| formula | symmetry | case | theory | remark | result |
|---|---|---|---|---|---|
| HfSiO4 | I41/amd | B on Si's site next to a vacancy of O, charge 0, spin 1/2, about Cs symmetry, nucleus: Hf with 7 O at 2.10 to 2.26 Å, with the most spin | r2SCAN on HSE06 geometries | - | Voronoi spin population of the atom 0.332 electrons |
| zinc-blende GaP | F-43m, no. 216 | P-on-Ga antisite (P$_\text{Ga}$), charge +1, spin 1/2, about C3v symmetry, nucleus: Ga with 4 P at 2.35 to 2.43 Å, 4.57 Å from the atom with the most spin, mean of 6 alike | r2SCAN on HSE06 geometries | - | Voronoi spin population of the atom 0.001 electrons |
| rutile (TiO$_2$) | - | Ni incorporated on the Ti sublattice (Ni$_\text{Ti}$), charge -2, spin 1, about D2h symmetry, nucleus: Ti with 6 O at 1.87 to 2.00 Å, 3.54 Å from the atom with the most spin, mean of 4 alike | DD-PBE0 on HSE06 geometries | - | Voronoi spin population of the atom 0.011 electrons |
| alpha-Al$_2$O$_3$ | R-3c, no. 167 | Os incorporated on the Al sublattice (Os$_\text{Al}$), charge +2, spin 3/2, about C3 symmetry, nucleus: Os with 6 O at 1.91 to 1.96 Å, part of the defect and with the most spin | HSE06 hybrid DFT | - | Voronoi spin population of the atom 2.068 electrons; local s-channel spin population (PAW-sphere projection) 0.110 electrons; site-projected net spin of p character (PAW sphere) 0.017 electrons; N$_d$↑ − N$_d$↓ in the atom's PAW sphere 2.099 electrons; f-electron spin density integrated over the atomic PAW sphere -0.021 electrons |
| HfZrO4 | Pc | Co on Hf's site, polar orthorhombic phase, Hf and Zr in alternate (001) planes, charge -2, spin 3/2, about C1 symmetry, nucleus: Zr with 7 O at 1.98 to 2.29 Å, 3.6 Å from the atom with the most spin | HSE06 hybrid DFT | - | Voronoi spin population of the atom 0.004 electrons; local s-channel spin population (PAW-sphere projection) 0.001 electrons; N$_d$↑ − N$_d$↓ in the atom's PAW sphere 0.003 electrons |
| c-Si | - | substitutional Au complexed with substitutional In (Au$_\text{Si}$–In$_\text{Si}$), charge +1, spin 1/2, about Cs symmetry, nucleus: Au with 3 Si at 2.40 to 2.43 Å and 1 In at 2.73 Å, part of the defect, 2.4 Å from the atom with the most spin | PBEsol on HSE06 geometries | - | Voronoi spin population of the atom 0.107 electrons |
| monoclinic HfO$_2$ | - | Lu incorporated on the Hf sublattice complexed with Ta incorporated on the Hf sublattice (Lu$_\text{Hf}$–Ta$_\text{Hf}$), charge +1, spin 1/2, about C1 symmetry, nucleus: Hf with 7 O at 2.03 to 2.29 Å, 2.14 Å from the atom with the most spin | DD-PBE0 on HSE06 geometries | - | Voronoi spin population of the atom -0.014 electrons |
| diamond (C) | - | substitutional Li (Li$_\text{C}$), charge -2, spin 1/2, about C3v symmetry, nucleus: C with 3 C at 1.49 Å and 1 Li at 1.86 Å, with the most spin | r2SCAN on HSE06 geometries | - | Voronoi spin population of the atom 0.432 electrons |
| 4H-SiC | - | Re incorporated on the Si sublattice (Re$_\text{Si}$), 4H polytype, charge +2, spin 1/2, on the quasi-cubic site of Si, about C1 symmetry, nucleus: Si with 4 C at 1.86 to 1.93 Å, 3.11 Å from the atom with the most spin | DD-PBE0 on HSE06 geometries | - | Voronoi spin population of the atom 0.014 electrons |
| zinc-blende SiGe | - | Mn incorporated on the Si sublattice (Mn$_\text{Si}$), an ordered alloy, charge -2, spin 5/2, about Td symmetry, nucleus: Si with 4 Ge at 2.39 to 2.40 Å, 7.88 Å from the atom with the most spin, mean of 12 alike | r2SCAN on HSE06 geometries | a mean over unlike nuclei or directions | Voronoi spin population of the atom 0.005 electrons |
| zinc-blende GaAs | F-43m | Ta on Ga's site, charge +1, spin 1/2, about D2d symmetry, nucleus: Ga with 4 As at 2.45 to 2.50 Å, 4.04 Å from the atom with the most spin, mean of 4 alike | PBEsol on HSE06 geometries | - | Voronoi spin population of the atom 0.000 electrons |
| β-Si$_3$N$_4$ | P6$_3$/m, no. 176 | Hf incorporated on the Si sublattice complexed with Mg incorporated on the Si sublattice (Hf$_\text{Si}$–Mg$_\text{Si}$), charge -1, spin 1/2, about Cs symmetry, nucleus: Mg with 4 N at 1.90 to 2.01 Å, part of the defect, 2.01 Å from the atom with the most spin | DD-PBE0 on HSE06 geometries | - | Voronoi spin population of the atom -0.002 electrons |
| monoclinic ZrO2 | P21/c | C on O's site next to Ti on Zr's site, charge -1, spin 1/2, on the O site with 4 Zr at a mean 2.21 Å, about C1 symmetry, nucleus: Zr with 6 O at 2.04 to 2.32 Å and 1 C at 2.26 Å, 2.26 Å from the atom with the most spin | DD-PBE0 on HSE06 geometries | this charge is never the stable one | Voronoi spin population of the atom 0.028 electrons |
| wurtzite AlN | P63mc | Ga on Al's site next to a vacancy of N, charge +2, spin 1/2, about Cs symmetry, nucleus: Al with 4 N at 1.87 to 1.91 Å, 3.02 Å from the atom with the most spin, mean of 2 alike | PBEsol on HSE06 geometries | - | Voronoi spin population of the atom 0.005 electrons |
| beta-Ga2O3 | C2/m | Ir on Ga's site, charge +1, spin 1/2, on the Ga site with 6 O at a mean 2.00 Å, about Cs symmetry, nucleus: Ir with 6 O at 1.95 to 2.04 Å, part of the defect and with the most spin | PBEsol on HSE06 geometries | - | Voronoi spin population of the atom 0.600 electrons |
| diamond-cubic Ge | Fd-3m, no. 227 | C at an interstitial site (C$_\text{i}$), at the measured lattice, charge +1, spin 1/2, about C2v symmetry, nucleus: Ge with 4 Ge at 2.43 to 2.45 Å, 7.04 Å from the atom with the most spin, mean of 4 alike | r2SCAN on HSE06 geometries | - | Voronoi spin population of the atom 0.004 electrons |
| ZrSiO$_4$ | I4$_1$/amd, no. 141 | oxygen–silicon divacancy (v$_\text{O}$–v$_\text{Si}$), charge -3, spin 1/2, about Cs symmetry, nucleus: Zr with 7 O at 2.14 to 2.30 Å, with the most spin | HSE06 hybrid DFT | - | Voronoi spin population of the atom 0.515 electrons; local s-channel spin population (PAW-sphere projection) 0.052 electrons; site-projected net spin of p character (PAW sphere) 0.008 electrons; N$_d$↑ − N$_d$↓ in the atom's PAW sphere 0.279 electrons; f-electron spin density integrated over the atomic PAW sphere 0.001 electrons |
| wurtzite GaN | P6$_3$mc, no. 186 | B incorporated on the Ga sublattice complexed with Mn incorporated on the Ga sublattice (B$_\text{Ga}$–Mn$_\text{Ga}$), charge -1, spin 5/2, about C1 symmetry, nucleus: Mn with 4 N at 2.07 to 2.12 Å, part of the defect and with the most spin | r2SCAN on HSE06 geometries | - | Voronoi spin population of the atom 4.487 electrons |